When the reaction Ru(acac)2(CO)2(g) + 2 CH3OH(g) → Ru(s) + 9/2 C2H4(g) + 3 CO2(g) + 2 HCHO(g) (acac: acetylacetonate) is calculated with ωB97M(2) with measured sublimation enthalpies (remark: the same calculation in ωB97M-V missed its lab check), the ΔH$_{r}$ at 298 K is 3.95 eV.